Calculated properties

Sc2InAl2N5 (space group C2/m), (100) surface, 4.4 Å film
functional: LDA
remark: doubtful: it includes the strain energy of another functional's geometry
E_surf: 3.29 J m⁻²

TaVC (tantalum vanadium carbide) (space group P3m1, no. 156), (11-20) surface plane, 7.6 Å film
functional: MACE-MPA-0 (machine-learned potential)
E_surf: 3.02 J m⁻²

intermetallic RhPt (space group R-3m, no. 166)
functional: PBEsol
V/N: 14.3 Å^3/atom

TiWTe3S, 2D form
functional: PBEsol
electronic DOS in a window of about ±0.4 eV centered on the Fermi energy: 0.572 states/eV per atom
mixing enthalpy ΔH_mix with respect to W2Te3S and Ti2Te3S in the same 2D structure: 21.67 meV atom⁻¹

HfTiV2O8 (hafnium titanium vanadium oxide) (space group Immm, no. 71)
functional: r2SCAN
remark: doubtful: it includes the strain energy of another functional's geometry
E_f: -3.09 eV/atom

Zn2AsBr(11-20) (space group R3m, no. 160), 10.1 Å film
functional: HSE06
CBM depth below vacuum: 3.72 eV

Na2S (sodium sulfide) (space group Fm-3m, no. 225)
functional: r2SCAN
remark: doubtful: it includes the strain energy of another functional's geometry
E_f: -1.28 eV/atom
observed: formation enthalpy = -364.8 kJ/mol (298 K)

TiO2 (titanium oxide) (space group Pnma, no. 62), (010) surface plane, 7.5 Å film
functional: SevenNet-l3i5 (machine-learned potential)
E_surf: 0.36 J m⁻²
observed: TiO2 (rutile, P42/mnm): mean surface energy = 2.2 J/m² (calorimetry)

anatase HfO2, niobium on the hafnium site (NbHf), under -0.5% of biaxial strain in the (001) plane, 1 in 10
functional: PBE0@PBE
calculated largest energy gap near the Fermi level: 4.462 eV
calculated energy gap between occupied and unoccupied states: 2.331 eV
total spin magnetic moment of the cell: 1 Bohr magnetons
maximum local spin moment: 0.648 Bohr magnetons
observed: undoped HfO2 (phase not stated): band gap = 6.0 eV

Zn2Cd2S3Se (space group Cm, no. 8)
functional: PBEsol
E_f: -0.66 eV/atom

Cs2FI (space group P4/mbm)
functional: PBE
E_f: -2.08 eV/atom

ordered Na0.5Li0.5C(100) (space group Imm2, no. 44), 8.1 Å film
functional: PBE
E_surf: 0.22 J m⁻²

WMo3SeTe7 (space group Pm), sheet, 1 layer
functional: vdW-DF-cx
remark: doubtful
electron work function: 4.57 eV

intermetallic VNi2, thin (001)-oriented layer, about 8 Å thick
functional: PBEsol
electronic DOS in a window of about ±0.2 eV centered on the Fermi energy: 1.416 states/eV per atom

rhombohedral graphite (C) (space group R-3m), sheet, 3 layers
functional: rev-vdW-DF2
cleavage energy Ecl: 0.38 J m⁻²

Ca2In (space group Pnma), (010) surface, 10.6 Å film
functional: WC
remark: doubtful: it includes the strain energy of another functional's geometry
E_surf: 0.82 J m⁻²